{"compound": "V2GaC", "space_group": "P63/mmc", "system": "interstitial Ga", "method": "r2SCAN", "binding energy of one added Ga atom [eV]": -2.53, "volume that one added Ga atom takes up [Å³]": 15.0, "change of the cell's net moment with one Ga atom added [μB]": 0.00}
{"compound": "HfTi2C2", "space_group": "R-3m, No. 166", "system": "Ga interstitial", "method": "r2SCAN", "binding energy of one added Ga atom [eV]": -0.12, "volume that one added Ga atom takes up [Å³]": 16.5, "change of the cell's net moment with one Ga atom added [μB]": 2.21}